Simulation summary

According to r2SCAN, DyIrSi(2 0 1) (No. 62) has a surface energy per unit area of 1.59 J/m². According to r2SCAN, NaSi(CN<sub>2</sub>)N (No. 29) has a mean atomic volume of 12.7 Å³ per atom. According to HSE06, β-strontium dibromide (No. 225) has a calculated lowest direct bandgap of 5.62 eV. At the r2SCAN level, Y<sub>3</sub>AsS<sub>3</sub> (No. 161) shows a crystallographic density D<sub>x</sub> of 4.82 g/cm³, a decomposition energy ΔE<sub>d</sub> (compound minus competing phases) of 78 meV/atom and a cohesive energy of the solid of 5.60 eV/atom. According to r2SCAN, SnSe doped to 10^19.08 cm⁻³ with sodium and grown at 310 °C with the anion chemical potential a fraction 1 of the way from the anion-poor to the anion-rich limit (remark: an upper limit) has a log10 of the number of compensating elementary charges per cm³ of 12. According to PBE, Ni3S4 (P-3m1) has a calculated band gap of 0.00 eV. According to r2SCAN+rVV10, PbHfO<sub>4</sub>(1 1 -1) (No. 13) has a surface energy per unit area of 1.33 J/m². According to r2SCAN, Ag<sub>3</sub>Mg<sub>2</sub>TaO<sub>6</sub> (No. 12) has a crystallographic density D<sub>x</sub> of 6.99 g/cm³, a decomposition energy ΔE<sub>d</sub> (compound minus competing phases) of -27 meV/atom and a cohesive energy of the solid of 5.10 eV/atom.